compound  symmetry  system  functional  result
Sn$_{0.738}$Ge$_{0.262}$O$_2$  No. 136  chemically disordered alloy  DFT-r2SCAN  mixing energy 32.1 meV/atom; interaction parameter 0.498 eV per shared site; density 6.77 g/cm³; volume above Vegard's law 0.2 %
Al$_{3.75}$Ru$_{0.25}$C$_3$  No. 166  chemically disordered alloy  DFT-r2SCAN  mixing energy 80.4 meV/atom; interaction parameter 2.401 eV per shared site; net spin moment 0.00 μB/atom; density 3.34 g/cm³; volume above Vegard's law 0.7 %
Hf$_2$Ge$_{0.5}$Ni$_{0.5}$  No. 140  chemically disordered alloy  DFT-r2SCAN  mixing energy 38.9 meV/atom; interaction parameter 0.467 eV per shared site; net spin moment 0.00 μB/atom; density 12.58 g/cm³; volume above Vegard's law 0.8 %
Nb$_3$Te$_{0.25}$Sn$_{0.75}$  No. 223  chemically disordered alloy  DFT-r2SCAN  mixing energy -18.9 meV/atom; interaction parameter -0.404 eV per shared site; net spin moment 0.04 μB/atom; density 8.94 g/cm³; volume above Vegard's law 0.0 %